Compound; System; Theory; Remark; Result
hydroxylated anatase TiO2 (001) facet with 4.7 singly coordinated OH groups per nm²; "N atom (in C5H16NSi, which has no bond to the surface; bonded to H, 2 C and Si; donating an H bond to O) of reacted SiMe3(NMe2) (turned into C5H16NSi (with H from the slab, with no bond to the surface)), adsorbed at a surface density of 0.78 × 10¹⁴ per cm²"; PBEsol ΔSCF on r2SCAN+rVV10 geometries; "its lab check passed, but had no case like this; the real surface's full reconstruction is left out; other products may be lower"; N 1s core-electron binding energy (CEBE) from the adsorbate-free substrate's vacuum level on a scale anchored to one measured line 406.63 eV
an isolated pair of neutral Al and Sb atoms; lowest electronic state found, relative to the separate atoms; scalar-relativistic Hartree-Fock; not checked against measurements; "interatomic potential at 1.2 Å 50.40 eV; interatomic potential at 1.3 Å 34.95 eV; interatomic potential at 1.4 Å 24.51 eV; interatomic potential at 1.5 Å 17.22 eV; interatomic potential at 1.6 Å 11.98 eV; interatomic potential at 1.8 Å 5.580 eV"